Simulation summary

Calculations on L-FMg2N with BSE on r2SCAN yield a linear dichroism of the F K edge of 2.40 Mb and a depth of the F K edge's first peak under the conduction band by the Bethe-Salpeter equation of -0.6 eV.